First-principles data

The tantalum–scandium complex (TaZr–ScZr) in m-ZrO2 (charge -1, spin 1/2, about C1 symmetry, nucleus: Zr with 7 O at 2.05 to 2.28 Å, 3.45 Å from the atom with the most spin) was studied in DD-PBE0 on HSE06 geometries (remark: hardly checked against measurements for such a metal; the isotropic part is numerically unsure by about 3 MHz; the isotropic part lacks core polarization), where its isotropic component of the ⁹¹Zr hyperfine tensor equals -12.2 MHz.